Computed values

bare (0001) β-Si3N4, surface N atom (bonded to 2 Si, and to C of the adsorbate; 0.3 Å below the adsorbate-free surface's top heavy atom; one of 3 alike) beside intact adsorbed pyridine, coverage 0.67 per nm² by r2SCAN on r2SCAN+rVV10 geometries (remark: the surface is metastable, as it has a lower form) => ground-state Bader charge of N -1.88 e, atoms-in-molecules (AIM) charge on N with the core vacancy present and its charge counted -1.50 e, range of initial-state N 1s core-level shifts among like atoms (max − min) 0.16 eV